{"compound": "amorphous In-Zn mixed oxide with a molar In-to-Zn ratio of 2:1", "system": "In atom (bonded to 5 O at 2.07 to 2.23 Å), quenched sample no. 6, free of defects", "method": "HSE06 on r2SCAN geometries", "remark": "such values missed their lab check, which had only other elements; a learned potential made the glass", "C_Q(¹¹⁵In) [MHz]": -217}
{"compound": "amorphous InGaZnO_x (In/Ga/Zn molar ratio 10/1/1)", "system": "In atom (bonded to 5 O at 2.03 to 2.31 Å), quenched sample no. 6, free of defects", "method": "HSE06 on r2SCAN geometries", "remark": "such values missed their lab check, which had only other elements; a learned potential made the glass", "C_Q(¹¹⁵In) [MHz]": -171}